B-doped silica glass with B/Si = 4/15 (simulated as Si30B8O72), one N2 molecule, min.-energy site, 1 cell, d(center–nearest atom) = 3.22 Å in pristine glass, min. contact d(N···O) = 3.06 Å; r²SCAN on r²SCAN+rVV10 geometries (remark: not checked against measurements; the glass is a bond-switching model); solution energy (from the free gas, negative if bound): -0.10 eV
hydroxylated w-ZnO(0001) with a bridging OH coverage of 5.6 nm⁻², C atom (in C8H21N2Sn; bonded to 3 H and C; one of 3 alike) of the adsorbed product of the step O-H* + Sn(tBu)(NMe2)3 → O-Sn(tBu)(NMe2)2* + HNMe2, coverage = 0.92/nm2; r²SCAN on r²SCAN+rVV10 geometries (remark: the slab has an unscreened polarization field; the product may have lower forms); Bader charge of C (ground state): -0.01 e; Bader charge of C (with the core hole, counting its charge): -1.12 e; adsorbate's gain of Bader electrons with the core hole (which overstates the charge transfer): 0.19
hydrolytic cleavage of the tungsten–oxygen bond of the WO3 model compound WO2(OH)-OWO2OH by H3O⁺ in aqueous acid, no added explicit waters, c(etchant) = 1 mol dm⁻³, via hydrolysis; ωB97M-V/C-PCM//B3LYP-D4 (remark: this method missed its lab check; rough, as its top isn't a saddle; the metal has fewer neighbors than in many solids, so may react far more easily than its film; the metal may hold too few waters; with so few waters the barrier may be far off; ωB97M-V's barriers on metals are below measured ones; forms with a further bridge, which can be much lower, were left out); Gibbs energy barrier at 25 °C (largest rise from the reactants or any minimum reached first): 74.8 kJ/mol; log10 of the Eyring rate per bond in s⁻¹ (25 °C, 1 mol/L of etchant): -0.3
the reaction Al(CH3)Cl* → Al(CH3)* + Cl* on Rh(100); harmonic transition-state theory on rev-vdW-DF2 (remark: this method missed its lab check on barriers; the path may rise further; only an estimate, as no saddle converged); log10 of the forward rate constant in s⁻¹ (200 °C): 8.3; log10 of the forward rate constant in s⁻¹ (300 °C): 9.0; log10 of the forward rate constant in s⁻¹ (400 °C): 9.5; log10 of the backward rate constant in s⁻¹ (300 °C, per site at unit coverages): 3.7
Ti-terminated TiN(111) slab, bare, etch step HCl(g) → Cl (on 3 Ti) + H (on 3 Ti) (HCl breaking its H-Cl bond), cell area 0.93 nm²; r²SCAN+rVV10 (remark: not checked against measurements; its electronic state is in doubt; r2SCAN+rVV10's magnetism here may be an artefact); reaction energy (from the separated reactants to the product): -3.91 eV
ZrO2:(Zn,W) in the polar Pca2₁ phase, on 6.25% and 6.25% of cation sites respectively, zero stress, one Zr28Zn2W2O64 SQS supercell, coherent switching path through the t-phase; r2SCAN (remark: the same calculation in r2SCAN+rVV10 missed its lab check; real films switch at far lower fields); intrinsic coercive field from the path's steepest slope (forward): 6.1 MV/cm; intrinsic coercive field from the path's steepest slope (backward): 6.2 MV/cm
iridium (Ir) (Fm-3m), In randomly substituted for Ir, 12.0 defects per 100 lattice sites; r²SCAN on PBEsol geometries; rough share of the projected density of states at the Fermi level (on Ir): 97 %; rough share of the projected density of states at the Fermi level (on In): 3 %
HfF4 in the amorphous phase, ligand transfer F* + AlH(CH3)2 → H* + AlF(CH3)2, which hands H to a top Hf atom (originally bonded to 6 F), cell area 1.39 nm²; ωB97M-V//r²SCAN+rVV10 (remark: not checked against measurements; one site of one small amorphous model); adsorption energy before reaction (negative if bound): -1.80 eV; reaction energy (from the separated reactants to the separated products): 0.34 eV; reaction energy (from the separated reactants to the adsorbed products, before desorption): -1.52 eV; desorption energy of the gaseous product: 1.86 eV